DFT results

With hybrid DFT (HSE06), we obtain for B on C's site next to interstitial C in 4H-SiC in P63mc (4H polytype, charge 0, spin 1/2, on the quasi-cubic site of C, about Cs symmetry, nucleus: C with 4 Si at 1.84 to 1.91 Å, 2.62 Å from the atom with the most spin, mean of 2 alike) (remark: this charge is never the stable one) a ¹³C isotropic hyperfine parameter a_iso of 19.9 MHz, a dipolar ¹³C hyperfine coupling constant T (A∥ = a_iso + 2T) of 2.77 MHz, a Voronoi atomic spin population ρ of 0.027 electrons, a s-orbital spin population in the atom's PAW sphere of 0.003 electrons and a p-projected spin magnetization within the atom's PAW sphere of 0.013 electrons.